Computed values

When tetragonal Nb4CuSi in #124 is calculated with r2SCAN meta-GGA, the absorptive part ε_2 of the interband dielectric function averaged from 800 to 2500 nm is 47.